{"compound": "YRhZn11", "space_group": "#12", "method": "r²SCAN", "E_form [eV/atom]": -0.3}
{"compound": "Nb2CrIr9", "space_group": "#123", "method": "r²SCAN", "E_form [eV/atom]": -0.5}
{"compound": "Cs2BeF4", "space_group": "#62", "method": "r²SCAN", "E_form [eV/atom]": -3.3}
{"compound": "Rb2TlBi", "space_group": "#11", "method": "r2SCAN+rVV10", "E_form [eV/atom]": -0.4}
{"compound": "KSr2PuBr8", "space_group": "#10", "method": "r2SCAN+rVV10", "E_form [eV/atom]": -2.1}
{"compound": "Co8O2(AsO6)(AsO4)2", "space_group": "#12", "method": "r2SCAN+U", "E_form [eV/atom]": -1.4}
{"compound": "LiNiCoF6", "space_group": "P42nm", "method": "r2SCAN+U", "E_form [eV/atom]": -2.5}
{"compound": "La2Pd6Ga", "space_group": "R-3m", "method": "r²SCAN", "E_form [eV/atom]": -0.9}